Within PET-MAD-S 1.6 (machine-learned potential), Hf$_2$AlSi$_2$ (#71) (+0.8% biaxial strain in the (010) plane) is found to have a volume of 16.7 Å³/atom.

Within HSE06, Zr$_5$Mo (#65) is found to have a volume of 21.9 Å³/atom.

Within HSE06, MgCdZnS$_3$ (#8) is found to have a volume of 22.6 Å³/atom.

BaMgAg (#187) was studied in LDA, where its volume equals 29.8 Å³/atom.

Ir$_2$PtNi (#47) was studied in SG4, where its volume equals 13.5 Å³/atom.

Sn2Ge3SeTe4 (R3m) was studied in r²SCAN+rVV10, where its volume equals 28.1 Å³/atom.

Within MACE-MPA-0 (machine-learned potential), PdBaSiGe2 (I4mm) is found to have a volume of 21.7 Å³/atom.

Mg2AuAg (Fm-3m) (started as Fm-3m) was studied in LAK, where its volume equals 18.4 Å³/atom.

Within PBEsol, PtPbAsO$_6$ (#149) is found to have a volume of 12.7 Å³/atom.

Within r²SCAN-L, Ti$_2$Ge$_3$C$_5$ (#156) is found to have a volume of 12.5 Å³/atom.

Cs3Li3As2 (R-3m) was studied in SCAN+rVV10, where its volume equals 33.3 Å³/atom.

Within LDA, CrNi (#123) is found to have a volume of 10.4 Å³/atom.

Al$_3$N$_2$As (#156) was studied in LDA, where its volume equals 13.3 Å³/atom.

In$_2$Ga$_2$Sb$_3$As (#5) was studied in r2SCAN, where its volume equals 30.2 Å³/atom.

Sc$_2$RuNi (#123) was studied in r²SCAN+SOC, where its volume equals 16.0 Å³/atom.

Within LDA, Ga3AlP4 (Amm2) is found to have a volume of 19.8 Å³/atom.